Simulation summary

When a Ga atom (bonded to 5 O; to 4 O without the defect; 3.53 Å from the defect) at interstitial H (charge -1; as H on metal; nearest metals Ga at 1.5 Å, Ga at 2.7 Å, Ga at 2.9 Å, Ga at 3.1 Å and Ga at 3.4 Å) in a-Ga₂O₃ is calculated with LAK on r2SCAN geometries (remark: such values missed their lab check; a learned potential made the glass; usually not the lowest form at this charge), the ⁷¹Ga C_Q is -13.7 MHz.
When cubic GaP (F-43m, cubic) (under uniaxial tension along [110], all other stress components relaxed) is calculated with r²SCAN, the [001] lateral strain at a longitudinal tensile strain of 30% is -15.9 % and the [001] lateral strain at a longitudinal tensile strain of 32.5% is -18.1 %.
When the reaction AlMe2(OiPr) → AlMe(OiPr)* + Me* (AlMe2(OiPr) = isopropoxodimethylaluminium) at a full inhibitor layer of (dimethylamino)trimethylsilane (bound by SiMe3(NMe2) → SiC5H14N* + ½ H2; 1.9 per nm²) on pristine Ru(0001) (A = 1.57 nm² per cell) is calculated with r2SCAN+rVV10 (remark: not checked against measurements; the inhibitors move aside, over an unknown barrier), the reaction energy from the separated reactants to the adsorbed products is -1.47 eV.
When an H atom (neighbours Ga at 1.74 Å (which has 4 O), Ga at 1.81 Å (4 O); nearest O at 2.44 and 2.44 Å) at an O vacancy holding one H (charge 0; as H on metal; the missing O was bonded to 3 Ga; nearest metals Ga at 1.8 Å, Ga at 2.0 Å, Ga at 2.3 Å, In at 2.9 Å and Zn at 3.1 Å) in a-InGaZnO (In:Ga:Zn = 1:4:1) is calculated with r²SCAN (remark: a learned potential made the glass; the structure isn't a minimum in HSE06; this form is never the stable one in HSE06), the s-like net spin within the atom's PAW radius is 0.003 electrons.
When the reaction SiH3I* → SiH2I* + H* on Si-terminated ZrSi2(021) (axes c < a < b) is calculated with harmonic transition-state theory on RPBE//rev-vdW-DF2, the lg(k_fwd/s⁻¹) at 200 °C is 9.5, the lg(k_fwd/s⁻¹) at 300 °C is 10.1, the lg(k_fwd/s⁻¹) at 400 °C is 10.6, the base-10 logarithm of the per-site reverse rate constant in s⁻¹ at 300 °C and unit coverages is 0.6 and the log10 of the reactive sticking coefficient at 300 °C is -7.3.
When an adlayer of NO on Ru/Si-terminated CsCl-type RuSi(110) (0.97 nm² cell) is calculated with RPBE//rev-vdW-DF2 (remark: not checked against measurements; at best metastable in rev-vdW-DF2; lies above a mixture of thinner and denser layers in rev-vdW-DF2), the E_ads per adsorbate at 13.4 nm⁻² (average, negative = bound) is -0.13 eV and the E_ads per adsorbate at 14.4 nm⁻² (average, negative = bound) is -0.11 eV.
We ran r2SCAN+rVV10 on a fully strained (unrelaxed in-plane) epitaxial Ti layer on Os(0001) and found that its biaxial coherency strain relative to the film's own unstrained hexagonal close-packed (0001) plane (positive in tension) is -6.7 %.
We ran r²SCAN on an O atom (neighbours Zn at 1.97 Å (which has 5 O), Zn at 2.00 Å (4 O), In at 2.12 Å (5 O), Ga at 2.18 Å (5 O); 3.47 Å from the defect) at an O vacancy (charge +1; the missing O was bonded to 2 In, 1 Ga and 1 Zn; nearest metals Zn at 2.2 Å, In at 2.3 Å, In at 2.3 Å, Ga at 2.5 Å and Zn at 3.3 Å) in a-InGaZnO₄ (remark: not checked against measurements; a learned potential made the glass; the structure isn't a minimum in HSE06; it may ionize in a larger cell; this form is never the stable one in HSE06) and found that its isotropic hyperfine interaction constant of the ¹⁷O nucleus is -60.3 MHz, its principal ¹⁷O hyperfine coupling constant of smallest magnitude is -49.7 MHz, its intermediate-magnitude principal component of the oxygen-17 hyperfine interaction is -50.1 MHz and its oxygen-17 principal hyperfine parameter A of largest magnitude is -81.2 MHz.
We ran r2SCAN+rVV10 on a lone Ru adatom on the Sb-alloyed Mo(110) surface, with Sb in 25% of top-layer sites (remark: the adatom is partly embedded, or the surface buckles under it; the added element's arrangement is assumed) and found that its adatom–surface-atom exchange energy is -1.805 eV.
We ran LAK on r2SCAN geometries on an H atom (neighbours Ga at 1.63 Å (which has 3 O), Zn at 1.92 Å (3 O); nearest O at 2.65 and 2.71 Å) at an O vacancy holding one H (charge 0; as H on metal; the missing O was bonded to 2 Ga and 1 Zn; nearest metals Zn at 1.9 Å, Ga at 2.0 Å, Ga at 2.5 Å, Ga at 2.7 Å and Ga at 3.2 Å) in Ga-Zn-O in the amorphous phase (Ga:Zn at. ratio 2:1) (remark: a learned potential made the glass; this form is never the stable one in HSE06) and found that its s-like net spin within the atom's PAW radius is 0.005 electrons.
When a freestanding nanowire (growth direction [110], diameter 1.51 nm) of cubic Ag (Fm-3m, cubic) (periodic cell containing 30 atoms) is calculated with r²SCAN, the N(EF) is 0.309 states/(eV atom).
When Ga at the coincidence interface of Cu(111) with Ru(0001) (most stable site, one solute atom per 0.72 nm², matched at 13:12 surface cells, rotated by 16.1°, Ru strained by -2.7% and -2.7%) is calculated with r²SCAN (remark: an idealized interface, with no sites tried inside the Ru), the shortest Ga-Cu distance from the solute is 2.43 Å, the shortest Ga-Ru distance from the solute is 2.54 Å, the Bader charge of the Ga solute is 0.31 e and the atomic volume of the Ga solute (Voronoi) is 12.4 Å3.
We ran r2SCAN on HSE06 geometries on a substitutional tungsten impurity at the hafnium site (W_Hf) in baddeleyite-type HfO₂ (charge +1, spin 1/2, about C1 symmetry, nucleus: Hf with 7 O at 2.04 to 2.23 Å, 3.42 Å from the atom with the most spin) (remark: hardly checked against measurements for such a metal; the isotropic part lacks core polarization) and found that its isotropic hyperfine coupling constant of ¹⁷⁷Hf is 27.1 MHz and its b(¹⁷⁷Hf) in A∥ = a + 2b is 0.92 MHz.
We ran r²SCAN on a regular Si-N bond near the interface of Si2N2O on Si(001) (2.2 Å into the amorphous Si2N2O from interface 1, total charge 0, reaction: Si-N + HF → Si-F + H-N) (remark: one path at one site in one model; the bonds that change differ from those named; may include a change elsewhere in the stack; more than one step, with one saddle converged; not checked against measurements) and found that its transition-state energy relative to the isolated neutral site and gas-phase HF is 1.31 eV.
We ran HSE on a complex of a substitutional germanium impurity at the silicon site and an oxygen monovacancy (Ge_Si–V_O) in quartz (O₂Si) (P3₂21, trigonal) (charge +1, spin 1/2, about C1 symmetry, nucleus: Si with 4 O at 1.58 to 1.81 Å, part of the defect, 4.37 Å from the atom with the most spin) (remark: this charge is never the stable one; the isotropic part lacks core polarization) and found that its isotropic part of the ²⁹Si hyperfine tensor is 0.15 MHz and its ²⁹Si dipolar hyperfine coupling T (A∥ = a_iso + 2T) is -0.26 MHz.
We ran LDA on rutile TiO₂ with 1 Ti replaced by Ga and 1 by Ta in a supercell of 16 formula units (lowest arrangement found, stress-free, space group Fmmm, the ideal rutile cell's axes a ≤ b) (remark: the same calculation in PBEsol on the r2SCAN+rVV10 structure missed its lab check) and found that its high-frequency dielectric constant along a is 7.06, its ion-clamped dielectric constant along b is 7.06 and its cc component of the high-frequency dielectric tensor ε∞ is 8.34.
We ran r²SCAN on a Zn atom (neighbours O at 1.92, 1.94 and 2.21 Å; H at 1.65 Å; nearest metal Zn at 2.93 Å; 1.65 Å from the defect) at an O vacancy holding one H (charge 0; as H on metal; the missing O was bonded to 1 In, 1 Ga and 1 Zn; nearest metals Zn at 1.9 Å, In at 2.2 Å, Ga at 2.9 Å, Zn at 3.3 Å and Zn at 3.7 Å) in a-InGaZnO (In:Ga:Zn = 1:3:2) (remark: a learned potential made the glass; this form is never the stable one in HSE06) and found that its s-like net spin within the atom's PAW radius is 0.015 electrons, its p-projected spin density integrated over the atomic PAW sphere is 0.016 electrons and its net spin of d character in the atom's projector augmented-wave sphere is 0.005 electrons.
When vacancy on the Si sublattice at the C core of the 90° Shockley partial in the basal plane of hexagonal CSi (P6₃mc, hexagonal) (4H polytype, Burgers vector 1/3⟨1-100⟩, line along ⟨11-20⟩, glide plane (0001), core structure: glide set, with the double-period reconstruction, one defect per 12.3 Å of line) is calculated with dielectric-dependent r2SCAN hybrid on r2SCAN geometries (remark: the same calculation in r2SCAN missed its lab check in Si; a neighbour fills the vacancy at the core or in the bulk), the segregation energy from the bulk (charge state +1) to the dislocation core (charge state 0), Fermi level at mid-gap, sign chosen so that positive means attraction is 2.66 eV.
We ran transition-state theory on r2SCAN+rVV10 on the reaction Si-CH3 + NH3 → Si-NH2 + CH4 of one molecule with one Si-CH3 bond in methylated silica glass (SiCOH) with three Si atoms for every two methyl groups (simulation cell Si₂₇C₁₈O₄₅H₅₄) (attack at the Si of one SiO3C1 unit, 1.84 Å bond taken as typical, leaving C attached to 3 H and 1 Si at 109°, 110° and 113° to this bond) (remark: not checked against measurements; the glass is a bond-switching model; no tunnelling or back reaction) and found that its decadic logarithm of the kinetic prefactor in s⁻¹ with the zero-point vibrational term at 25 °C is 13.3, its common logarithm of the rate constant in s⁻¹ at T = 400 °C, given a molecule neighboring the bond is -6.8, its log10 of the reaction rate per bond in s⁻¹ at 400 °C, in equilibrium with the gas at 1 bar is -11.5, its decadic logarithm of the kinetic prefactor in s⁻¹ with the zero-point vibrational term at 400 °C is 12.2, its common logarithm of the rate constant in s⁻¹ at T = 900 °C, given a molecule neighboring the bond is 1.0 and its log10 of the reaction rate per bond in s⁻¹ at 900 °C, in equilibrium with the gas at 1 bar is -4.2.
When the reaction Mo(NtBu)2(NMe2)2 → Mo(NtBu)2(NMe2)* + NMe2* (Mo(NtBu)2(NMe2)2 = bis(tert-butylimido)bis(dimethylamido)molybdenum) at a full inhibitor layer of ethanol (bound by EtOH → C2H5O* + ½ H2; 6.7 per nm²), less one molecule per cell, on pristine W(110) (A = 1.48 nm² per cell) is calculated with optB88-vdW//r2SCAN+rVV10 (remark: not checked against measurements; its electronic state is in doubt; the reference layer relaxed to a lower form), the transition-state energy relative to the separated reactants is 2.06 eV, the activation barrier from the adsorbed state is 3.11 eV and the ΔETS, inhibited minus uninhibited surface, each at its best site is 6.86 eV.
We ran rev-vdW-DF2 on an ordered monolayer of the aminosilane C6H17NSi (O-H* + R-SiMe2(NMe2) → O-SiMe2R* + HNMe2, R = ethyl) on hydroxylated α-Al₂O₃(0001) (15.3 bridging OH/nm²) (coverage 3.41 molecules nm⁻², 2 per surface cell) (remark: this kind of calculation missed its lab check) and found that its monolayer thickness d between the uppermost atoms of the uncoated substrate and of the molecules, neglecting H is 4.2 Å.
We ran LAK on r2SCAN geometries on an O atom (neighbours Ga at 1.93 Å (which has 5 O), In at 2.04 Å (5 O), In at 2.05 Å (5 O); 2.11 Å from the defect) at an O vacancy (charge +1; the missing O was bonded to 3 In; nearest metals In at 2.0 Å, In at 2.1 Å, In at 2.5 Å, Ga at 3.4 Å and In at 3.4 Å) in In-Ga-O in the amorphous phase (In:Ga at. ratio 1:1) (remark: not checked against measurements; a learned potential made the glass; this form is never the stable one in HSE06) and found that its isotropic hyperfine interaction constant of the ¹⁷O nucleus is -42.4 MHz, its principal ¹⁷O hyperfine coupling constant of smallest magnitude is -34.1 MHz, its intermediate-magnitude principal component of the oxygen-17 hyperfine interaction is -34.4 MHz and its oxygen-17 principal hyperfine parameter A of largest magnitude is -58.7 MHz.
We ran ωB97M-V//r2SCAN+rVV10 with a CCSD(T) cluster correction on the reaction PH3(g) + H* → PH2* + H2(g) (exchange with a surface group; the two bonds swap partners) at a surface Si atom on H-covered Si(001)-2×1, strained by +3.0% in its plane (2.51 nm² cell) (remark: not checked against measurements) and found that its activation energy from the adsorbed state is 2.60 eV, its transition-state energy relative to the separated reactants is 2.29 eV, its reverse barrier from the adsorbed products is 2.56 eV and its overall reaction barrier, maximum energy rise from any state to a subsequent state, including product desorption is 2.60 eV.
When the initial uptake of Mo(CO)6 after the inhibitor pyridine (100 Pa; a layer with a one-molecule gap in each cell wherever it stays) on adsorbate-free Mo(110) against non-crystalline Si₃N₄ with 4.3 NH₂ and 4.3 NH per square nanometre (at 10 Pa precursor) is calculated with transition-state theory on rev-vdW-DF2//r2SCAN+rVV10 (no better than guessing on published processes) (remark: this method missed its lab check on sticking probabilities; first steps on ideal surfaces, not a film's selectivity; one patch of a glass that a learned potential made; the slab has a lower form; this approach missed its lab check on selectivity; uptake on Mo(110) is rough), the base-10 logarithm of the uptake rate on Mo(110) relative to Si₃N₄ at 150 °C is 8.6, the base-10 logarithm of the uptake rate on Mo(110) relative to Si₃N₄ at 250 °C is 6.7 and the base-10 logarithm of the uptake rate on Mo(110) relative to Si₃N₄ at 350 °C is 5.4.
We ran PBEsol + Boltzmann transport with a constant relaxation time on rock-salt AsZr (cell and coordinates from the r²SCAN meta-GGA) (remark: the same calculation in r2SCAN missed its lab check on Hall coefficients for a constant mean free path; the lattice has imaginary phonons at 295 K in one or more functionals) and found that its ordinary Hall coefficient for ωcτ ≪ 1 at 295 K (RH < 0 for electrons) is -1.95 ×10⁻¹⁰ m³/C.
When the gas-phase ion-pair formation e⁻ + Sn(O)Me2 → Sn(O)Me⁺ (rearranged) + CH3⁻ + e⁻ is calculated with ωB97M-V//ωB97X-D3(BJ) (remark: not checked against measurements), the thermochemical threshold at 0 K is 7.52 eV.
When a complex of a substitutional boron impurity at the silicon site and a hydrogen interstitial (B_Si–Hᵢ) in sinoite (N₂OSi₂) (charge +1, spin 1/2, about C1 symmetry, nucleus: Si with 1 O at 1.61 Å and 3 N at 1.70 to 1.82 Å, 1.82 Å from the atom with the most spin) is calculated with DD-PBE0 on HSE06 geometries (remark: the isotropic part lacks core polarization), the isotropic part of the ²⁹Si hyperfine tensor is 27.6 MHz and the ²⁹Si dipolar hyperfine coupling T (A∥ = a_iso + 2T) is 0.39 MHz.
When gaseous Ni(CO)2(PMe3)⁻ (doublet, anion of: dicarbonyl(trimethylphosphine)nickel) is calculated with ωB97X-D3(BJ), the ZPE is 3.532 eV.
When a 5-layer stack of WSe2 in AbA BcB CaC AbA CaC stacking (bottom-up stacking notation, uppercase anions) is calculated with optB86b-vdW (remark: not checked against measurements), the lattice constant a (taken from the isolated layer and kept fixed) is 3.297 Å, the Eb per interface is 24.84 meV/Å^2, the potential step ΔV (upper minus lower vacuum) is -101.9 mV and the P_2D (out of plane, positive upward) is -0.902 pC/m.
We ran ωB97M-V//ωB97X-D3(BJ) on removal of one neutral fluorine atom from SOF₂⁺ in vacuum to leave SOF⁺ (remark: not checked against measurements) and found that its fragmentation energy at 0 K is 1.59 eV.
When rutile TiO2 with 1 Y for Ti and 1 F for O in 16 formula units (lowest arrangement found, stress-free, space group Cm, the ideal rutile cell's axes a ≤ b, single domain at 0 K and fixed strain) is calculated with r2SCAN+rVV10 with PBEsol's Born charges and ε∞ (remark: this method missed its lab check; the rutile cell can't hold a distortion that may lower it; a very soft mode makes the permittivity uncertain along one axis; functionals disagree on how polar it is; the cell is polar, so this may be a frozen ferroelectric's response; undoped rutile TiO2 comes out much too soft), the smallest principal component of the static permittivity tensor is 165, the middle eigenvalue of ε_static is 510 and the largest principal static dielectric constant is 1010.
We ran PBEsol on HSE06 geometries on a complex of a substitutional boron impurity at the silicon site and a nitrogen monovacancy (B_Si–V_N) in β-N₄Si₃ (charge -1, spin 1/2, on the N site with 3 Si at a mean 1.73 Å, about Cs symmetry, nucleus: Si with 3 N at 1.81 to 1.83 Å, with the most spin, mean of 2 alike) (remark: this charge is never the stable one; the isotropic part lacks core polarization) and found that its isotropic part of the ²⁹Si hyperfine tensor is -874 MHz and its ²⁹Si dipolar hyperfine coupling T (A∥ = a_iso + 2T) is -24.1 MHz.